Calculated properties

crystal & symmetry & functional & hole mass (harmonic mean over directions) [m_e] \\
\hline
As1 Mg1 Se3 & R-3 & mBEEF & 1.021 \\